DFT results

When AgMn5Ge4 (Amm2, #38) is calculated with r2SCAN, the largest site-resolved magnetic moment is 3.86 μB, the magnetization is 0.00 T, the magnitude of the spin polarisation of the Fermi-level density of states is 4 % and the lowest energy among non-FM spin configurations, referenced to FM is -31 meV per magnetic atom. When a (106)-oriented surface of CoCrErSi2 (P4/mmm, #123) is calculated with r2SCAN, the surface formation energy is 1.72 J/m². When BeB2O4 (I-42d) is calculated with r2SCAN, the average volume per atom is 6.5 Å³ per atom. When AgSe2 (Pnnm, #58) (NM calculation) is calculated with r2SCAN+rVV10, the average volume per atom is 23.1 Å³ per atom. We ran r2SCAN+U on Cr2GaNaO4 (P21/m, #11) and found that its average volume per atom is 11.8 Å³ per atom. When Ca4C3 (I-4m2, #119) is calculated with r2SCAN, the mass density is 1.85 g/cm3, the energy above the convex hull of competing phases is 269 meV atom⁻¹ and the cohesive energy of the solid is 4.38 eV per atom. We ran r2SCAN on Bi2ZnO6 (P42/mnm) and found that its E_form is -1.05 eV per atom. When VNbO4F2 (P1, #1) is calculated with r2SCAN+rVV10, the mass density is 4.03 g/cm3, the energy above the convex hull of competing phases is 34 meV atom⁻¹ and the cohesive energy of the solid is 5.98 eV per atom. When Mn3ZrSi8B48 (Pm, #6) is calculated with r2SCAN (remark: the magnetic order is undecided), the magnetic moment is 0.05 μ_B/atom. When Re4Cu3O12 (Im-3, #204) is calculated with r2SCAN+U, the magnetic moment is 0.05 μ_B/atom. We ran r2SCAN on RuCu5O4 (P4/mmm, #123) and found that its average volume per atom is 11.9 Å³ per atom. When TlRb3At4 (R-3m, #166) is calculated with r2SCAN+rVV10, the G is 6 GPa and the Young's modulus E is 15 GPa. We ran r2SCAN+rVV10 on SnTeO4 (P21, #4) and found that its computed smallest valence-to-conduction band separation at the same k-point is 1.76 eV. We ran r2SCAN on V5Mn4C3 (I4/mmm) and found that its E_form is -0.36 eV per atom. We ran r2SCAN+U on Gd2CuO4 (I4/mmm) and found that its G is 70 GPa and its Young's modulus E is 182 GPa. We ran r2SCAN+U+rVV10 on VSnF4 (Pc, #7) and found that its mass density is 4.71 g/cm3, its energy above the convex hull of competing phases is 37 meV atom⁻¹ and its density of states at the Fermi level is 0.09 per eV per atom. When Ga2IrFe4Mn (Pmm2, #25) is calculated with r2SCAN, the mass density is 9.78 g/cm3, the energy above the convex hull of competing phases is 88 meV atom⁻¹, the cohesive energy of the solid is 4.49 eV per atom and the density of states at the Fermi level is 0.66 per eV per atom. When Ni2ScO3 (P21/m) is calculated with r2SCAN+U, the largest site-resolved magnetic moment is 1.67 μB, the magnetization is 0.00 T and the lowest energy among non-FM spin configurations, referenced to FM is -5 meV per magnetic atom. We ran r2SCAN+U on BaCaCo4O7 (Pna21) and found that its E_form is -1.84 eV per atom. We ran r2SCAN+rVV10 on VSb2Se7 (P-1) and found that its E_form is -0.37 eV per atom. We ran r2SCAN+U on VAl2BO6 (Pnma, #62) and found that its G is 137 GPa and its Young's modulus E is 341 GPa. We ran r2SCAN on In2HgGeAs4 (I-4, #82) and found that its E_form is -0.17 eV per atom. We ran r2SCAN on Fe2LuGeC (Cmcm, #63) and found that its magnetic moment is 0.00 μ_B/atom. We ran r2SCAN+U on MoFeF6 (Pmn21, #31) and found that its E_form is -2.70 eV per atom.